Computed values

At the PBEsol on HSE06 geometries level, an O vacancy (charge +2; 0.4 Å into the amorphous Si3N4 from the interface; nearest its centre are Si at 2.2 Å, O at 2.3 Å and N at 2.6 Å) in a stack of SiO2 on the Si3N4 substrate (remark: atoms' shifts narrowly missed their lab check; one small model of the interface) shows a defect-induced Si 2p BE shift in the initial-state approximation (one atom, 3.2 Å from the defect center) of 1.10 eV, a defect-induced Si 2p BE shift in the initial-state approximation (one atom, 3.3 Å from the defect center) of 0.88 eV, a defect-induced Si 2p BE shift in the initial-state approximation (one atom, 3.4 Å from the defect center) of 0.89 eV, a defect-induced N 1s BE shift in the initial-state approximation (one atom, 3.5 Å from the defect center) of 0.92 eV and a defect-induced Si 2p BE shift in the initial-state approximation (one atom, 3.5 Å from the defect center) of 0.95 eV. At the HSE06 level, Co on Si's site in diamond cubic Si in Fd-3m (charge -1, spin 1, about Cs symmetry) shows a total spin population on the Co atoms of 2.05 electrons and a total spin population on the Si atoms of -0.05 electrons.